First-principles data

## clean (110) surface of RuAl, Cl atom (bonded to W, and to Ru of the surface; one of 4 alike) of intact adsorbed WCl5, surface coverage 1.00 nm⁻²
r²SCAN+rVV10 results
remark: at best metastable, as a reacted form is lower
bond length Cl-W: 2.42 Å
bond length Cl-Ru (to the surface): 2.37 Å
height above the adsorbate-free surface's top heavy atom: 2.5 Å

## bare NiAl(110), Cl atom (bonded to W, and to Al of the surface; one of 4 alike) of intact adsorbed WCl5, coverage 1.08 per nm²
r²SCAN+rVV10 results
bond length Cl-W: 2.46 Å
bond length Cl-Al (to the surface): 2.32 Å
height above the adsorbate-free surface's top heavy atom: 2.5 Å

## gaseous dichlorodioxotungsten (WO2Cl2), Cl atom (bonded to W; one of 2 alike), isolated molecular species
r²SCAN+rVV10 results
bond length Cl-W: 2.24 Å

## gaseous tetrachlorooxotungsten (WOCl4), Cl atom (bonded to W; one of 4 alike), isolated molecular species
r²SCAN+rVV10 results
bond length Cl-W: 2.29 Å

## bare (110)-oriented molybdenum surface, Cl atom (in Cl4W; bonded to W, and to 3 Mo of the surface) of the adsorbed product of the step WCl5 → WCl4* + Cl*, surface coverage 0.89 nm⁻²
r²SCAN+rVV10 results
remark: the product may have lower forms
bond length Cl-W: 2.57 Å
shortest bond length Cl-Mo (to the surface): 2.53 Å
longest bond length Cl-Mo (to the surface): 2.87 Å
height above the adsorbate-free surface's top heavy atom: 2.2 Å

## adsorbate-free (111) surface of CoSi2 with Si/Co/Si as its top three atomic layers, Cl atom (in Cl2W; bonded to W, and to Si of the surface) of reacted WCl5 (split into Cl2W (on Co and Si), 2 × Cl (on Si) and Cl (on Co and Si)), surface coverage 0.91 nm⁻²
r²SCAN+rVV10 results
remark: other products may be lower
bond length Cl-W: 2.61 Å
bond length Cl-Si (to the surface): 2.20 Å
height above the adsorbate-free surface's top heavy atom: 2.3 Å

## bare (0001)-oriented ruthenium surface, Cl atom (in Cl3W; bonded to W, and to Ru of the surface; one of 2 alike) of reacted WCl5 (split into Cl3W (on Ru) and 2 × Cl (on Ru)), surface coverage 0.99 nm⁻²
r²SCAN+rVV10 results
remark: other products may be lower
bond length Cl-W: 2.43 Å
bond length Cl-Ru (to the surface): 2.44 Å
height above the adsorbate-free surface's top heavy atom: 2.4 Å